First-principles data

Crystal & Case & Method & Remark & Maximum N-Sn-N angle [°] \\
\hline
gaseous SnH(NH2)3⁻ & doublet, anion of: triamidohydridotin & ωB97X-D3(BJ) & the ion is at best metastable & 110 \\